First-principles data

We ran SCAN on Ta2SiGe3 (Cm) (on the lattice of Mo2SiGe3) and found that its average DOS within approximately ±0.2 eV of the Fermi level is 0.250 states/eV per atom. When Ti6InSn (P-6m2) is calculated with SCAN+rVV10, the average DOS within approximately ±0.2 eV of the Fermi level is 0.818 states/eV per atom.